Computed values

Formula & Symmetry & Theory & Effective density of states for holes at T = 300 K [cm⁻³] & Energy offset ΔE to the next same-spin valence band [eV] & Separation of the valence-band edges of the two spin channels [eV] \\
\hline
Sr$_{2}$Ir(OH)$_{8}$ & P2$_{1}$/c, #14 & r2SCAN & 1.2e+21 & 0.00 & 0.26 \\
MgNiCoF$_{6}$ & P$\bar{3}$1c, #163 & r²SCAN+U & 2.6e+21 & 0.00 & 0.69 \\
KTl$_{2}$MoF$_{6}$ & Fm$\bar{3}$m, #225 & r²SCAN+U & 2.9e+21 & 0.00 & 2.67 \\
Ag$_{2}$Cr$_{3}$NbS$_{8}$ & C2, #5 & r2SCAN & 6.3e+18 & 0.24 & 0.11 \\
C10H13Cl3N4Ni & Cc & r²SCAN+rVV10 & 2.4e+20 & 0.00 & 0.05 \\
K$_{2}$TlCrCl$_{8}$ & P2/m, #10 & r²SCAN+U+rVV10 & 3.9e+20 & 0.09 & 0.28 \\
Cs3Ce2US6 & C2/m & r²SCAN+rVV10 & 1.6e+21 & 0.00 & 2.60 \\
Ni$_{3}$Mo$_{2}$O$_{8}$(SeO$_{3}$) & P$\bar{1}$, #2 & r²SCAN+U & 1.7e+20 & 0.18 & 0.29 \\
CaNiCoO(PO$_{4}$)$_{2}$ & Pm, #6 & r²SCAN+U & 2.4e+20 & 0.16 & 0.20 \\
Sb$_{2}$P$_{5}$O$_{16}$ & Pc, #7 & r2SCAN & 2.4e+20 & 0.00 & 0.72 \\
Li$_{4}$CoF$_{6}$ & Cmcm, #63 & r²SCAN+U & 1.4e+21 & 0.00 & 1.02 \\
Ba2CaAmO6 & P21/c & r2SCAN & 6.4e+20 & 0.00 & 0.76 \\
CdRhF$_{6}$ & R$\bar{3}$, #148 & r2SCAN & 1.8e+21 & 0.00 & 0.33 \\
UMoO4 & Cmmm & r²SCAN+U & 3.1e+19 & 0.74 & 1.72 \\
AlPaVO$_{6}$ & P312, #149 & r2SCAN & 1.5e+20 & 0.02 & 1.82 \\
Sr5Fe4MoO15 & C2/m & r²SCAN+U & 7e+19 & 0.11 & 0.34 \\